Calculated properties

HSE06 hybrid DFT gives an O vacancy with added 2 F near the interface of GeO2 on Ge(001) (0.4 Å into the amorphous GeO2 from interface 1) (remark: one site in one model; not checked against measurements) a binding energy (positive if bound) relative to 2 separate atoms of interstitial F 4.5 Å into the amorphous GeO2 (Fermi level at the VBM of Ge) of 3.16 eV, a binding energy (positive if bound) relative to 2 separate atoms of interstitial F 4.5 Å into the amorphous GeO2 (Fermi level at mid-gap of Ge) of 2.50 eV and a binding energy (positive if bound) relative to 2 separate atoms of interstitial F 4.5 Å into the amorphous GeO2 (Fermi level at the CBM of Ge) of 1.83 eV.